Relaxed structures from a DFT study of interstitial O near the interface of amorphous La2O3 on amorphous SiO2

They can include metastable forms and reference structures, such as a clean host or a free molecule. Learned potentials proposed many of the starting structures, and made any amorphous part.

A periodic cell (La36O125Si35, charge -2), relaxed in r2SCAN:
196
Lattice="11 0 0 0 11 0 0 0 26.0342" pbc="T T T"
Si 1.297 3.883 0.038
La 4.864 10.425 0.058
O 5.626 8.05 0.211
O 0.888 8.202 0.304
La 1.265 0.846 0.465
O 7.356 10.785 0.532
O 9.916 0.395 0.803
La 8.66 2.971 0.796
O 2.671 3.348 0.789
O 0.066 3.245 0.873
La 10.268 6.451 0.939
O 2.962 10.429 1.027
La 2.77 7.004 1.327
O 6.068 3.264 1.532
O 8.751 4.941 2.18
O 5.346 10.508 2.391
La 7.19 8.963 2.459
O 0.856 6.054 2.569
O 9.484 8.282 2.574
O 4.099 5.738 2.747
O 8.55 1.995 2.831
O 1.16 0.804 2.869
La 6.452 5.28 2.856
La 2.726 3.801 3.291
O 2.659 8.25 3.338
La 9.969 10.966 3.299
La 3.098 10.604 3.434
La 6.273 1.53 3.483
O 3.918 1.985 3.847
O 6.373 7.457 3.988
La 9.618 3.856 4.22
La 0.184 7.496 4.261
O 7.81 10.242 4.347
O 6.956 3.977 4.556
O 1.023 3.579 4.886
La 4.009 7.179 4.878
O 10.037 1.593 5.044
O 0.192 9.771 5.001
O 3.704 4.862 5.297
O 9.841 5.834 5.457
La 1.174 1.371 5.772
O 6.219 1.468 5.774
O 2.953 10.516 5.853
O 1.86 7.247 6.114
La 7.471 8.458 6.054
La 5.365 3.627 6.395
La 8.355 1.019 6.501
La 1.749 4.919 6.789
O 5.276 8.138 6.754
La 1.292 9.343 7.088
O 8.826 3.091 7.583
O 7.396 10.213 7.581
O 1.586 2.585 7.676
La 8.974 5.618 7.735
O 9.064 7.956 7.729
La 4.868 10.478 7.678
O 10.562 0.256 7.8
O 6.569 5.082 7.906
O 3.648 4.688 8.17
O 5.252 1.972 8.39
O 0.112 5.104 8.483
O 2.713 10.238 8.568
La 4.871 6.683 8.942
La 10.641 2.588 9.108
La 9.275 9.809 9.187
La 7.131 3.116 9.338
La 3.257 2.625 9.396
O 5.117 9.098 9.612
O 8.751 1.424 10.063
O 8.727 4.748 10.152
O 2.87 6.834 10.379
La 0.83 5.914 10.537
O 0.097 8.596 10.485
O 1.195 3.529 10.643
La 2.587 9.572 10.793
O 6.038 6.555 11.007
O 2.704 1.055 11.099
O 8.485 9.865 11.42
O 4.063 3.829 11.485
O 6.59 2.873 11.632
La 6.165 8.908 11.67
La 7.894 5.402 12.159
La 8.295 1.135 12.274
O 3.981 8.603 12.276
Si 5.306 3.429 12.448
O 5.905 0.155 12.513
La 2.021 2.556 12.574
La 4.06 6.368 12.63
O 10.527 6.306 12.686
La 10.171 8.817 12.678
O 10.891 1.607 12.878
O 1.389 9.727 13.002
O 1.812 5.137 13.132
O 8.75 3.444 13.318
O 5.783 4.725 13.262
O 8.174 7.617 13.4
O 4.655 2.297 13.475
Si 5.015 0.718 13.709
Si 0.487 5.709 13.849
O 3.553 0.076 14.031
O 5.694 7.552 14.003
O 9.602 10.753 14.083
Si 10.667 0.925 14.333
Si 2.149 10.286 14.285
Si 7.125 7.762 14.63
Si 9.431 3.567 14.755
O 10.697 4.613 14.758
O 1.133 0.426 14.948
O 0.917 6.958 14.877
O 6.013 0.65 15.007
O 10.012 2.128 15.284
O 2.488 9.045 15.302
O 7.277 9.261 15.29
O 3.457 6.448 15.404
Si 2.203 7.511 15.688
O 8.276 4.149 15.776
O 7.533 6.708 15.833
Si 6.66 10.555 15.993
O 5.659 4.903 16.218
Si 7.263 5.237 16.418
Si 4.221 5.538 16.558
O 7.823 0.286 16.856
O 3.127 4.393 16.962
O 5.43 10.122 16.963
O 2.052 7.516 17.315
O 0.981 2.922 17.721
O 4.428 6.535 17.827
O 7.585 5.2 18.03
Si 8.306 1.157 18.104
O 9.916 1.349 18.142
Si 2.402 3.565 18.144
O 7.584 2.603 18.182
Si 3.265 7.517 18.398
Si 5.175 9.887 18.519
O 3.425 2.385 18.559
O 3.873 8.967 18.698
Si 10.771 2.583 18.751
O 9.77 3.855 18.917
Si 8.143 3.955 18.891
O 6.529 9.207 19.136
O 4.869 0.287 19.283
O 1.985 4.497 19.415
O 7.898 0.432 19.484
Si 3.765 1.355 19.755
O 2.74 6.947 19.79
Si 7.608 9.976 20.069
O 2.432 0.568 20.229
O 0.375 2.196 20.216
O 9.036 9.229 20.253
O 7.618 4.034 20.419
Si 2.488 5.547 20.529
O 4.359 2.249 20.97
Si 1.109 1.02 21.066
O 3.861 4.914 21.101
O 0.293 8.202 21.194
O 0.058 10.805 21.162
Si 10.248 9.424 21.333
O 6.837 10.191 21.46
O 1.456 5.923 21.733
Si 4.37 3.592 21.867
Si 7.434 3.788 21.995
Si 1.302 7.477 22.239
O 2.819 8.103 22.203
O 5.859 3.874 22.382
O 1.642 1.541 22.499
O 7.964 2.318 22.466
O 8.163 4.954 22.816
O 9.524 9.422 22.767
Si 6.26 10.11 22.927
O 4.702 9.709 23.059
O 3.448 3.373 23.176
Si 3.832 8.377 23.416
O 6.309 0.564 23.632
O 4.896 7.214 23.727
O 0.783 7.758 23.736
Si 2.431 2.203 23.76
O 7.131 9.042 23.765
Si 7.527 1.637 23.887
Si 8.715 8.696 23.939
O 8.933 7.118 23.955
Si 8.279 5.657 24.27
O 8.766 0.805 24.535
O 1.302 2.974 24.647
O 0.926 10.337 24.689
O 3.356 1.347 24.763
O 3 8.651 24.791
O 6.992 2.725 24.912
O 6.814 5.931 24.947
Si 1.293 8.825 24.925
Si 5.46 6.801 25.226
O 9.18 4.91 25.325
O 9.158 9.272 25.377
La 4.834 3.474 25.729
O 4.424 5.743 25.847
O 1.283 5.458 25.889
Si 8.798 10.802 25.864

A periodic cell (La36O125Si35, charge -2), relaxed in r2SCAN:
196
Lattice="11 0 0 0 11 0 0 0 26.0342" pbc="T T T"
Si 1.337 3.804 0.142
La 4.87 10.38 0.063
O 0.931 8.074 0.176
O 5.619 8.009 0.268
La 1.283 0.729 0.434
O 7.373 10.715 0.531
O 9.923 0.348 0.847
La 8.675 2.905 0.839
O 0.091 3.153 0.943
O 2.715 3.279 0.894
La 10.285 6.401 0.938
O 2.971 10.297 1.054
La 2.767 7.026 1.403
O 6.094 3.265 1.56
O 8.78 4.924 2.236
O 5.348 10.559 2.421
La 7.214 8.973 2.515
O 0.87 6.102 2.62
O 9.489 8.26 2.581
O 1.226 0.79 2.835
La 6.465 5.304 2.84
O 8.563 1.986 2.906
O 4.096 5.714 2.9
La 10.029 0.013 3.354
La 2.705 3.812 3.388
O 2.687 8.271 3.42
La 6.306 1.508 3.519
La 3.083 10.615 3.499
O 4.002 2.12 4.05
O 6.372 7.471 4.064
La 9.615 3.876 4.294
La 0.168 7.545 4.288
O 7.832 10.266 4.361
O 6.947 4.016 4.577
O 0.99 3.598 4.955
La 3.995 7.156 4.989
O 0.265 9.789 4.996
O 10.094 1.622 5.09
O 3.572 4.902 5.577
O 9.99 5.788 5.637
O 6.264 1.43 5.843
O 2.962 10.658 5.939
La 1.172 1.486 5.997
La 7.375 8.591 6.145
O 1.811 7.347 6.15
La 5.336 3.543 6.288
La 8.453 1.062 6.59
La 1.454 5.099 6.858
O 5.196 8.241 6.858
La 1.316 9.428 7.143
O 8.731 3.167 7.572
O 10.568 0.144 7.704
O 7.347 10.335 7.683
La 4.829 10.666 7.699
La 8.798 5.655 7.813
O 8.892 7.986 7.804
O 1.404 2.809 7.862
O 6.298 5.004 8.016
O 4.962 2.114 8.323
O 10.909 5.326 8.645
O 2.697 10.404 8.681
O 2.938 5.398 8.825
La 4.813 6.89 9.1
La 9.319 9.857 9.236
La 6.971 3.033 9.311
La 10.499 2.971 9.423
La 3.101 2.924 9.551
O 5.096 9.303 9.751
O 8.73 1.413 10.033
O 8.602 4.51 10.136
La 1.247 6.216 10.479
O 0.182 8.801 10.487
O 1.16 3.82 10.791
O 6.333 6.777 10.91
La 2.808 9.989 10.912
O 3.233 7.43 10.978
O 2.567 1.39 11.199
O 8.476 9.914 11.497
O 6.391 2.534 11.58
O 4.033 3.907 11.668
La 6.328 8.965 11.66
La 7.993 5.531 12.112
La 8.359 1.255 12.258
O 10.447 6.406 12.402
O 4.864 10.713 12.367
Si 5.312 3.329 12.508
O 10.742 1.851 12.733
La 10.307 8.907 12.724
La 1.972 2.925 12.797
O 1.766 5.492 12.93
O 1.548 9.96 13.045
O 6.013 4.63 13.139
La 4.113 6.314 13.058
O 8.622 3.531 13.305
O 4.642 2.167 13.514
Si 0.387 5.919 13.635
O 8.348 7.626 13.575
Si 4.782 0.542 13.726
O 5.832 7.853 13.82
O 9.698 10.883 14.013
Si 10.635 1.163 14.21
O 10.775 4.632 14.426
Si 1.984 10.543 14.476
O 3.529 0.035 14.619
O 6.196 0.326 14.562
O 3.118 7.731 14.569
O 1.168 0.953 14.737
Si 9.443 3.698 14.666
O 0.53 7.192 14.684
Si 7.183 7.795 14.685
O 3.708 4.764 14.791
O 9.964 2.264 15.22
Si 1.835 7.901 15.45
O 7.405 9.176 15.538
O 1.496 9.501 15.624
O 8.533 4.353 15.822
O 7.208 6.614 15.816
Si 6.744 10.585 15.908
Si 4.326 4.805 16.235
O 5.899 4.35 16.326
Si 7.296 5.152 16.48
O 7.854 0.526 16.619
O 4.365 6.247 17.032
O 1.974 7.341 16.99
O 5.533 10.401 16.971
O 3.382 3.87 17.175
O 0.957 2.755 17.713
Si 3.345 7.184 17.841
Si 8.269 1.156 18.032
O 7.699 5.215 18.08
O 4.04 8.612 18.146
O 9.874 1.266 18.175
Si 2.436 3.172 18.221
O 7.603 2.612 18.256
Si 5.197 9.687 18.376
O 3.219 1.825 18.638
Si 10.777 2.462 18.782
Si 8.212 3.952 18.945
O 9.83 3.769 18.993
O 6.555 8.995 18.999
O 7.755 0.266 19.275
O 3.019 6.578 19.314
O 4.716 10.817 19.448
O 2.071 4.139 19.485
Si 3.681 0.96 19.9
Si 7.608 9.812 19.927
O 9.085 9.161 20.139
O 0.417 2.023 20.216
Si 2.664 5.381 20.316
O 2.379 0.239 20.539
O 7.691 4.064 20.474
O 4.331 2.016 20.968
O 3.993 4.755 21.017
O 0.427 8.218 21.054
Si 1.043 0.892 21.195
Si 10.249 9.305 21.279
O 10.897 10.773 21.327
O 6.908 9.992 21.368
O 1.631 5.935 21.456
Si 4.391 3.405 21.805
Si 7.461 3.76 22.028
Si 1.453 7.444 22.053
O 2.986 8.035 22.073
O 5.879 3.639 22.356
O 8.116 2.356 22.532
O 1.539 1.513 22.602
O 9.522 9.077 22.69
Si 6.35 10.036 22.847
O 8.037 4.987 22.892
O 4.791 9.655 23.016
O 3.452 3.279 23.126
Si 3.925 8.319 23.349
O 6.429 0.516 23.48
O 0.921 7.665 23.566
Si 2.439 2.158 23.787
O 4.965 7.154 23.76
O 7.17 8.996 23.776
Si 7.585 1.603 23.882
Si 8.732 8.593 23.979
O 8.907 7.027 24.228
Si 8.218 5.563 24.389
O 8.815 0.788 24.571
O 0.948 10.235 24.637
O 1.368 2.945 24.731
O 3.056 8.617 24.695
O 3.376 1.292 24.786
Si 1.35 8.719 24.805
O 6.964 2.613 24.945
O 6.762 5.803 25.11
Si 5.432 6.753 25.294
O 9.154 4.762 25.373
O 9.228 9.267 25.352
La 4.845 3.454 25.757
O 4.359 5.733 25.918
Si 8.823 10.761 25.877
O 1.301 5.38 26.009

A periodic cell (La36O125Si35, charge +1, net moment 1 μB), relaxed in r2SCAN:
196
Lattice="11 0 0 0 11 0 0 0 26.0342" pbc="T T T"
O 4.509 5.788 0.016
La 4.914 10.452 0.012
Si 1.336 3.892 0.092
O 5.71 8.098 0.274
O 0.907 8.206 0.313
La 1.323 0.84 0.436
O 7.399 10.823 0.563
O 9.957 0.441 0.803
La 8.7 2.983 0.766
O 2.718 3.35 0.834
La 10.307 6.464 0.908
O 0.098 3.294 0.952
O 3.021 10.411 1.041
La 2.774 7.087 1.372
O 6.034 3.297 1.561
O 8.751 5.016 2.175
O 5.388 10.61 2.417
La 7.244 9.03 2.483
O 0.854 6.141 2.612
O 9.541 8.427 2.65
O 8.566 2.034 2.848
La 6.442 5.352 2.782
O 1.264 0.873 2.903
O 4.095 5.819 2.937
La 10.043 0.037 3.27
La 2.751 3.908 3.274
La 6.323 1.59 3.428
O 2.62 8.33 3.395
La 3.159 10.625 3.408
O 6.391 7.526 4.048
O 3.97 2.233 4.145
La 9.688 3.963 4.158
La 0.231 7.65 4.276
O 7.884 10.322 4.388
O 6.935 4.006 4.517
O 1.046 3.712 4.82
O 10.157 1.727 4.993
La 3.996 7.257 4.975
O 0.286 9.919 5.081
La 1.297 1.55 5.647
O 3.629 5.042 5.643
O 10.034 5.796 5.64
O 6.196 1.348 5.823
O 3.146 10.563 5.85
La 7.401 8.522 6.095
La 5.337 3.551 6.192
O 1.817 7.457 6.205
La 8.482 0.995 6.378
La 1.486 5.126 6.767
O 5.274 8.163 6.89
La 1.407 9.59 7.148
La 4.924 10.821 7.381
O 1.52 2.752 7.623
O 8.727 3.051 7.566
O 7.4 10.354 7.678
O 10.526 0.305 7.766
La 8.853 5.589 7.787
O 8.784 7.905 7.85
O 6.363 4.972 7.982
O 5.05 2.143 8.26
O 10.964 5.143 8.616
O 2.935 10.89 8.661
O 2.938 5.292 8.852
La 4.873 6.603 8.916
La 10.559 2.641 9.071
La 9.288 9.827 9.14
La 7.041 2.946 9.272
La 3.079 2.542 9.391
O 0.723 8.982 9.539
O 4.843 8.88 9.847
O 8.835 1.309 10.084
O 8.564 4.522 10.126
La 1.245 5.853 10.398
O 10.996 8.179 10.539
O 1.118 3.51 10.72
La 2.812 9.926 10.782
O 3.363 7.381 11.032
O 6.163 6.51 11.113
O 2.641 1.171 11.222
O 8.49 9.738 11.45
O 4.11 3.781 11.515
O 6.503 2.428 11.572
La 6.36 8.749 11.698
La 8.049 5.289 12.129
La 8.452 1.101 12.263
O 4.965 10.572 12.312
Si 5.335 3.167 12.404
La 1.916 2.621 12.694
O 10.527 6.229 12.677
La 4.268 6.061 12.765
La 10.168 8.709 12.804
O 10.941 1.375 12.996
O 1.49 9.594 12.998
O 1.897 5.156 13.053
O 5.948 4.438 13.2
O 8.81 3.304 13.274
O 4.601 2.072 13.402
O 8.111 7.601 13.393
Si 4.761 0.455 13.63
Si 0.527 5.616 13.791
O 5.624 7.715 13.882
O 9.474 10.615 14.094
O 3.348 0.095 14.342
Si 10.588 0.725 14.45
Si 2.05 10.115 14.412
O 6.102 0.294 14.577
O 10.832 4.374 14.6
Si 7.059 7.731 14.634
Si 9.476 3.439 14.728
O 0.909 6.788 14.9
O 0.905 0.038 15.15
O 9.966 1.993 15.312
O 2.526 8.816 15.278
O 3.502 6.263 15.377
O 7.289 9.111 15.457
O 8.347 4.111 15.704
O 7.356 6.546 15.696
Si 2.221 7.3 15.706
Si 6.672 10.527 15.902
O 5.649 4.684 16.18
Si 7.24 5.095 16.374
Si 4.233 5.348 16.578
O 7.794 0.406 16.672
O 3.11 4.239 16.944
O 5.42 10.307 16.901
O 2.083 7.29 17.318
O 0.949 2.864 17.73
O 4.473 6.372 17.808
Si 8.261 1.145 18.031
O 7.587 5.151 17.967
O 9.87 1.32 18.128
O 7.546 2.591 18.177
Si 2.365 3.498 18.18
Si 3.332 7.398 18.367
Si 5.164 9.878 18.434
O 3.906 8.883 18.466
O 3.379 2.339 18.654
Si 10.735 2.536 18.762
O 9.744 3.818 18.921
Si 8.123 3.933 18.895
O 6.506 9.152 19.032
O 4.8 0.193 19.304
O 7.819 0.345 19.352
O 1.955 4.529 19.369
Si 3.735 1.279 19.82
O 2.869 6.925 19.813
Si 7.58 9.903 19.999
O 0.358 2.17 20.22
O 9.029 9.205 20.228
O 2.399 0.509 20.307
O 7.591 4.06 20.416
Si 2.505 5.523 20.517
O 4.371 2.148 21.037
Si 1.07 1.004 21.105
O 3.844 4.813 21.072
O 0.33 8.217 21.189
O -0.001 10.811 21.198
Si 10.236 9.401 21.32
O 6.806 10.1 21.399
O 1.478 5.928 21.713
Si 4.371 3.528 21.876
Si 7.426 3.814 21.999
Si 1.33 7.478 22.232
O 2.862 8.072 22.237
O 5.851 3.846 22.402
O 1.595 1.561 22.534
O 7.998 2.363 22.479
O 8.12 5.001 22.83
O 9.523 9.364 22.759
Si 6.29 10.076 22.894
O 4.737 9.678 23.115
O 3.454 3.361 23.206
Si 3.862 8.345 23.458
O 6.366 0.543 23.576
O 0.807 7.755 23.736
Si 2.422 2.203 23.776
O 4.909 7.178 23.831
O 7.152 9.027 23.77
Si 7.551 1.64 23.871
Si 8.733 8.687 23.964
O 8.959 7.112 24.074
Si 8.288 5.647 24.302
O 8.799 0.838 24.545
O 1.322 2.976 24.711
O 0.953 10.335 24.71
O 3.35 1.337 24.781
O 3.02 8.64 24.827
O 6.983 2.687 24.934
Si 1.315 8.817 24.921
O 6.84 5.903 25.04
O 9.214 4.866 25.32
Si 5.513 6.821 25.324
O 9.184 9.303 25.389
La 4.856 3.515 25.68
Si 8.834 10.832 25.866
O 1.345 5.472 25.959

A periodic cell (La36O125Si35), relaxed in r2SCAN:
196
Lattice="11 0 0 0 11 0 0 0 26.0342" pbc="T T T"
La 4.892 10.446 0.045
Si 1.318 3.891 0.108
O 5.68 8.089 0.263
O 0.894 8.207 0.322
La 1.31 0.84 0.468
O 7.378 10.827 0.558
O 9.937 0.439 0.811
La 8.676 2.985 0.794
O 2.697 3.352 0.853
La 10.287 6.47 0.939
O 0.077 3.279 0.952
O 3.002 10.403 1.063
La 2.765 7.072 1.385
O 6.024 3.291 1.577
O 8.745 5.003 2.188
O 5.374 10.589 2.429
La 7.237 9.022 2.483
O 0.839 6.125 2.625
O 9.531 8.394 2.645
La 6.444 5.342 2.83
O 1.246 0.857 2.898
O 8.554 2.029 2.863
O 4.099 5.816 2.911
La 10.034 0.033 3.287
La 2.773 3.894 3.317
O 2.621 8.308 3.4
La 6.308 1.569 3.476
La 3.146 10.614 3.452
O 6.398 7.516 4.032
O 3.928 2.147 4.135
La 9.706 3.958 4.176
La 0.238 7.634 4.296
O 7.88 10.315 4.37
O 6.907 3.997 4.551
O 1.048 3.689 4.834
O 10.161 1.716 5.003
La 4.006 7.254 4.989
O 0.311 9.915 5.064
O 3.641 4.998 5.58
O 10.004 5.802 5.616
La 1.295 1.522 5.669
O 6.223 1.374 5.83
O 3.202 10.444 5.886
La 7.451 8.498 6.079
O 1.83 7.43 6.197
La 5.341 3.541 6.266
La 8.468 1.018 6.399
La 1.525 5.106 6.795
O 5.318 8.146 6.861
La 1.428 9.569 7.156
La 4.967 10.669 7.536
O 1.562 2.726 7.616
O 8.716 3.071 7.577
O 7.472 10.312 7.631
O 10.57 0.321 7.752
La 8.861 5.59 7.808
O 8.871 7.907 7.817
O 6.341 4.982 8.016
O 5.093 2.08 8.313
O 10.964 5.086 8.59
O 2.905 10.85 8.672
O 2.946 5.32 8.794
La 4.853 6.697 8.998
La 10.582 2.639 9.055
La 9.337 9.818 9.122
La 7.038 2.981 9.309
La 3.096 2.445 9.404
O 0.755 8.97 9.566
O 5.06 9.099 9.741
O 8.844 1.33 10.066
O 8.561 4.568 10.155
La 1.281 5.83 10.425
O 10.982 8.138 10.508
O 1.155 3.443 10.707
La 2.935 9.823 10.77
O 6.146 6.55 11.093
O 3.211 7.199 11.06
O 2.687 1.09 11.239
O 8.561 9.763 11.428
O 4.121 3.742 11.494
O 6.513 2.397 11.597
La 6.382 8.815 11.597
La 8.487 1.108 12.245
La 8.036 5.323 12.153
Si 5.342 3.16 12.406
O 4.967 10.552 12.364
La 1.95 2.567 12.683
La 4.238 6.09 12.743
O 10.539 6.213 12.693
La 10.201 8.703 12.783
O 10.94 1.38 13.01
O 1.518 9.594 13.007
O 1.885 5.08 13.104
O 5.953 4.44 13.183
O 8.82 3.319 13.274
O 4.606 2.074 13.419
O 8.135 7.62 13.389
Si 4.764 0.458 13.659
Si 0.525 5.591 13.815
O 5.626 7.738 13.85
O 9.479 10.606 14.098
O 3.35 0.111 14.382
Si 2.056 10.124 14.421
Si 10.582 0.722 14.457
O 6.102 0.316 14.613
Si 7.052 7.744 14.6
Si 9.462 3.439 14.738
O 10.797 4.397 14.666
O 0.917 6.789 14.903
O 0.903 0.043 15.158
O 9.948 1.987 15.319
O 2.519 8.831 15.308
O 3.503 6.283 15.393
O 7.282 9.105 15.465
O 8.313 4.088 15.71
O 7.34 6.54 15.661
Si 2.218 7.31 15.714
Si 6.67 10.519 15.912
O 5.633 4.684 16.192
Si 7.225 5.1 16.36
Si 4.222 5.358 16.584
O 7.792 0.387 16.702
O 5.413 10.298 16.912
O 3.094 4.253 16.953
O 2.074 7.293 17.329
O 0.943 2.86 17.745
O 4.464 6.371 17.826
Si 8.252 1.148 18.046
O 7.582 5.162 17.957
O 9.861 1.321 18.15
O 7.54 2.597 18.18
Si 2.355 3.506 18.186
Si 3.322 7.398 18.377
Si 5.154 9.879 18.442
O 3.898 8.882 18.488
O 3.375 2.352 18.661
Si 10.725 2.542 18.774
O 9.737 3.827 18.919
Si 8.115 3.945 18.887
O 6.499 9.162 19.045
O 4.786 0.197 19.308
O 7.803 0.365 19.377
O 1.938 4.532 19.38
Si 3.725 1.287 19.824
O 2.854 6.927 19.824
Si 7.567 9.918 20.013
O 0.341 2.181 20.238
O 9.018 9.221 20.234
O 2.385 0.523 20.308
O 7.59 4.07 20.413
Si 2.487 5.527 20.528
O 4.363 2.151 21.042
Si 1.06 1.014 21.117
O 3.822 4.812 21.085
O 0.307 8.221 21.196
O 10.993 10.818 21.209
Si 10.221 9.411 21.331
O 6.792 10.106 21.411
O 1.46 5.936 21.723
Si 4.362 3.53 21.887
Si 7.422 3.821 21.996
Si 1.311 7.487 22.242
O 2.838 8.091 22.236
O 5.846 3.858 22.39
O 1.592 1.565 22.545
O 7.986 2.367 22.478
O 8.119 5.001 22.831
O 9.501 9.376 22.765
Si 6.269 10.092 22.904
O 4.714 9.697 23.108
O 3.454 3.354 23.218
Si 3.842 8.363 23.455
O 6.346 0.562 23.575
O 0.788 7.762 23.744
Si 2.415 2.203 23.795
O 4.893 7.195 23.809
O 7.13 9.044 23.78
Si 7.537 1.651 23.877
Si 8.71 8.695 23.97
O 8.931 7.12 24.062
Si 8.269 5.652 24.306
O 8.781 0.839 24.544
O 1.315 2.983 24.719
O 0.936 10.34 24.718
O 3.339 1.334 24.799
O 3.004 8.649 24.826
O 6.973 2.702 24.934
Si 1.299 8.823 24.934
O 6.811 5.905 25.02
O 9.188 4.88 25.334
Si 5.482 6.819 25.305
O 9.166 9.306 25.393
La 4.84 3.51 25.718
Si 8.816 10.838 25.871
O 1.318 5.47 25.969
O 4.465 5.784 26.004

A periodic cell (La36O125Si35, charge -1, net moment 1 μB), relaxed in r2SCAN:
196
Lattice="11 0 0 0 11 0 0 0 26.0342" pbc="T T T"
O 4.609 5.709 0.033
Si 1.361 3.872 0.054
La 4.86 10.437 0.138
O 5.689 8.077 0.262
O 0.94 8.15 0.39
La 1.298 0.879 0.491
O 7.377 10.802 0.565
O 9.936 0.411 0.835
La 8.696 2.95 0.848
O 2.699 3.299 0.847
O 0.09 3.297 0.87
La 10.325 6.348 0.932
O 2.974 10.506 1.162
La 2.831 6.943 1.421
O 6.084 3.132 1.547
O 8.755 4.871 2.261
La 7.212 8.871 2.39
O 9.434 8.106 2.491
O 5.362 10.51 2.464
O 0.93 6.076 2.62
La 6.418 5.191 2.792
O 1.279 0.988 2.929
O 8.573 1.949 2.904
O 4.059 5.548 2.943
La 10.056 0.014 3.317
O 3.039 8.279 3.308
La 2.605 3.676 3.396
La 6.372 1.387 3.528
La 3.029 10.572 3.541
O 6.439 7.36 3.971
O 4.017 2.066 4.226
La 10.986 7.404 4.238
O 7.915 10.116 4.307
O 6.842 3.845 4.537
La 9.436 3.772 4.497
O 0.477 9.721 4.691
La 4.041 7.034 4.947
O 0.883 3.593 4.959
O 10.054 1.484 5.127
O 3.539 4.778 5.627
O 9.847 5.774 5.626
O 6.346 1.18 5.909
O 1.797 7.227 5.892
La 7.539 8.458 5.947
La 1.202 1.411 5.991
La 5.251 3.326 6.177
O 2.917 10.613 6.355
La 8.588 0.902 6.747
La 1.413 5.086 6.773
O 5.337 8.125 6.77
La 1.037 9.19 6.983
O 9.572 8.21 7.231
O 8.789 3.164 7.42
O 10.775 0.17 7.626
La 5.032 10.56 7.576
O 7.4 10.069 7.714
O 1.492 2.825 7.793
La 8.838 5.889 8.025
O 6.247 4.969 8.067
O 4.972 1.963 8.268
O 10.927 5.325 8.627
O 2.962 5.417 8.845
La 4.837 6.764 8.937
La 7.031 2.97 9.133
O 1.779 8.382 9.104
La 10.56 2.927 9.262
La 9.272 9.482 9.255
La 3.19 2.988 9.41
O 4.833 9.238 9.646
O 8.813 1.356 9.851
O 8.37 7.415 9.936
O 8.663 4.373 10.05
La 1.24 6.275 10.418
O 0.255 8.825 10.696
O 2.568 1.18 10.822
O 1.197 3.745 10.752
La 2.71 9.738 10.929
O 5.891 6.574 11.101
O 6.497 2.448 11.434
O 3.097 7.373 11.429
La 6.373 8.824 11.481
O 8.461 9.961 11.519
O 4.127 3.824 11.551
La 8.049 5.582 11.836
La 8.517 1.246 12.113
Si 5.421 3.224 12.356
O 4.895 10.529 12.386
La 2.021 2.611 12.552
O 10.759 6.383 12.607
La 10.219 8.848 12.78
O 10.97 1.547 12.92
La 4.246 6.106 12.869
O 8.842 3.537 13.123
O 6.071 4.488 13.104
O 1.548 9.787 13.126
O 4.693 2.098 13.337
O 1.931 5.009 13.361
O 8.199 7.623 13.366
Si 4.802 0.49 13.651
Si 0.566 5.713 13.848
O 5.688 7.814 13.82
O 9.524 10.793 14.062
Si 10.596 0.939 14.391
O 3.403 0.256 14.457
Si 2.065 10.335 14.534
O 6.14 0.356 14.598
Si 9.38 3.643 14.624
Si 7.113 7.793 14.561
O 10.611 4.716 14.717
O 0.949 6.964 14.906
O 0.926 0.342 15.163
O 9.929 2.206 15.207
O 7.392 9.166 15.4
O 3.512 6.508 15.463
O 2.44 9.057 15.483
O 8.17 4.118 15.627
O 7.34 6.635 15.691
Si 2.194 7.496 15.778
Si 6.719 10.536 15.874
O 5.569 4.818 16.166
Si 7.178 5.174 16.326
Si 4.186 5.508 16.608
O 7.804 0.406 16.71
O 3.047 4.403 16.947
O 5.457 10.241 16.86
O 2.054 7.402 17.4
O 0.957 2.934 17.742
O 7.554 5.177 17.928
O 4.449 6.454 17.898
Si 8.277 1.176 18.036
O 9.887 1.37 18.103
O 7.545 2.611 18.169
Si 2.358 3.606 18.173
Si 3.308 7.485 18.44
Si 5.187 9.925 18.412
O 3.412 2.462 18.607
O 3.909 8.962 18.552
Si 10.734 2.591 18.75
O 9.735 3.866 18.896
Si 8.109 3.97 18.857
O 6.524 9.22 19.046
O 4.835 0.299 19.201
O 7.874 0.397 19.389
O 1.947 4.59 19.405
Si 3.764 1.368 19.743
O 2.845 6.992 19.883
Si 7.59 9.959 20.026
O 2.421 0.593 20.211
O 0.342 2.205 20.217
O 9.027 9.233 20.265
O 7.603 4.074 20.393
Si 2.501 5.572 20.563
O 4.401 2.201 20.982
Si 1.1 1.033 21.057
O 3.84 4.854 21.106
O 0.056 10.812 21.146
O 0.311 8.216 21.245
Si 10.249 9.433 21.339
O 6.792 10.153 21.412
O 1.481 5.951 21.773
Si 4.396 3.553 21.869
Si 7.454 3.815 21.978
Si 1.319 7.499 22.299
O 2.836 8.125 22.289
O 5.88 3.877 22.373
O 1.645 1.535 22.499
O 8.003 2.354 22.466
O 8.175 4.991 22.799
O 9.551 9.448 22.785
Si 6.297 10.087 22.919
O 4.748 9.679 23.14
O 3.502 3.319 23.198
Si 3.849 8.371 23.507
O 6.382 0.548 23.603
O 7.173 9.001 23.732
Si 2.458 2.166 23.763
O 4.853 7.159 23.848
O 0.81 7.761 23.805
Si 7.566 1.653 23.882
O 9.021 7.119 23.986
Si 8.758 8.694 23.951
Si 8.33 5.665 24.265
O 8.802 0.839 24.566
O 1.358 2.958 24.67
O 3.364 1.297 24.778
O 0.934 10.316 24.797
O 7.006 2.724 24.915
O 3.029 8.676 24.885
O 6.888 5.982 24.961
Si 1.318 8.805 25.015
O 9.203 4.871 25.315
Si 5.527 6.798 25.311
O 9.165 9.292 25.392
La 4.86 3.414 25.745
O 1.399 5.444 25.903
Si 8.817 10.821 25.884
